Q: What does r2SCAN+rVV10 shifted to the HSE06 gap give for lithium tartrate in C2, no. 5?
A: The refractive index at long wavelengths is 1.58, the electronic permittivity is 2.50, the refractive index at 589 nm is 1.59, the birefringence at long wavelengths is 0.188, the birefringence at 589 nm is 0.198 and the Abbe number is 60.

Task: estimate the r²SCAN result for Ca2Pd6InB in C2/m, no. 12.
Answer: resistivity times mean free path along worst axis 23.5 ×10⁻¹⁶ Ω m²